Computed values

monoclinic (P21/c) Hf0.5Zr0.5O2 with Ce on 6.25% of the cation sites, clamped to the polar phase's (111) plane at +3% biaxial strain, in its own lowest orientation, one quasi-random Hf15Zr15Ce2O64 cell | HSE06 on r2SCAN+rVV10 geometries (remark: not checked against measurements) | energy relative to the polar orthorhombic Pca2_1 film: -41.1 meV per formula unit
Si-doped antipolar orthorhombic Pbca HfO2 with 6.25% of the cation sites occupied by Si, epitaxial constraint: polar phase (001), biaxial strain -2%, orientation of lowest energy for this phase, 1 SQS, Hf30Si2O64 | DFT (LDA) (remark: not checked against measurements) | energy relative to the polar orthorhombic Pca2_1 film: -10.0 meV per formula unit
Al-doped polar orthorhombic Hf0.5Zr0.5O2 (Pca2₁) with Al on 6.25% of cation sites and charge-compensating vacancies on 1.56% of O sites, epitaxial constraint: polar phase (001), biaxial strain -3%, orientation of lowest energy for this phase, 1 SQS, Hf15Zr15Al2O63 | r2SCAN+rVV10 (remark: not checked against measurements) | energy relative to the polar orthorhombic Pca2_1 film: -56.7 meV per formula unit
polar orthorhombic (Pca21) Hf0.5Zr0.5O2 with Ge on 6.25% of the cation sites, clamped to the polar phase's (111) plane at -1% biaxial strain, in its own lowest orientation, one quasi-random Hf15Zr15Ge2O64 cell | DFT (LDA) (remark: not checked against measurements) | energy relative to the polar orthorhombic Pca2_1 film: 0.0 meV per formula unit
O-deficient, La-doped monoclinic Hf0.5Zr0.5O2 (P21/c), 6.25% of cation sites holding La and 1.56% of O sites empty for charge neutrality, epitaxial constraint: polar phase (111), biaxial strain +2%, orientation of lowest energy for this phase, 1 SQS, Hf15Zr15La2O63 | DFT (r2SCAN) (remark: not checked against measurements) | energy relative to the polar orthorhombic Pca2_1 film: -5.5 meV per formula unit
antipolar Pbca-ZrO2 with 6.25% of the host cations replaced by scandium and 1.56% of the oxygen sites left vacant to compensate, epitaxial constraint: polar phase (111), biaxial strain -1%, orientation of lowest energy for this phase, 1 SQS, Zr30Sc2O63 | DFT (r2SCAN) (remark: not checked against measurements) | energy relative to the polar orthorhombic Pca2_1 film: -9.5 meV per formula unit
polar orthorhombic (Pca21) Hf0.5Zr0.5O2, clamped to the polar phase's (001) plane at +2% biaxial strain, in its own lowest orientation, one quasi-random Hf16Zr16O64 cell | DFT-PBEsol (remark: not checked against measurements) | energy relative to the polar orthorhombic Pca2_1 film: -11.0 meV per formula unit
Sc-doped polar orthorhombic Hf0.5Zr0.5O2 (Pca2₁) with Sc on 6.25% of cation sites and charge-compensating vacancies on 1.56% of O sites, epitaxial constraint: polar phase (001), biaxial strain -3%, orientation of lowest energy for this phase, 1 SQS, Hf15Zr15Sc2O63 | r2SCAN+rVV10 (remark: not checked against measurements) | energy relative to the polar orthorhombic Pca2_1 film: -63.2 meV per formula unit
antipolar Pbca-HfO2 with 3.12% of the host cations replaced by barium and 1.56% of the oxygen sites left vacant to compensate, epitaxial constraint: polar phase (111), biaxial strain -3%, orientation of lowest energy for this phase, 1 SQS, Hf31BaO63 | r2SCAN+rVV10 (remark: not checked against measurements) | energy relative to the polar orthorhombic Pca2_1 film: -39.9 meV per formula unit
ZrO2:Ge (6.25 cat%) in the monoclinic P21/c phase, epitaxial constraint: polar phase (001), biaxial strain -3%, orientation of lowest energy for this phase, 1 SQS, Zr30Ge2O64 | DFT (LDA) (remark: not checked against measurements) | energy relative to the polar orthorhombic Pca2_1 film: -41.9 meV per formula unit
polar orthorhombic ZrO2 with Ti substituting for 6.25% of the cations, epitaxial constraint: polar phase (001), biaxial strain +2%, orientation of lowest energy for this phase, 1 SQS, Zr30Ti2O64 | HSE06 on r2SCAN+rVV10 geometries (remark: not checked against measurements) | energy relative to the polar orthorhombic Pca2_1 film: -11.9 meV per formula unit
P42/nmc tetragonal Hf0.5Zr0.5O2, Mg on 3.12% of cation sites, compensating O vacancies on 1.56% of O sites, epitaxial constraint: polar phase (001), biaxial strain -1%, orientation of lowest energy for this phase, 1 SQS, Zr16Hf15MgO63 | DFT (LDA) (remark: the same calculation in r2SCAN+rVV10 missed its lab check) | energy relative to the polar orthorhombic Pca2_1 film: 23.2 meV per formula unit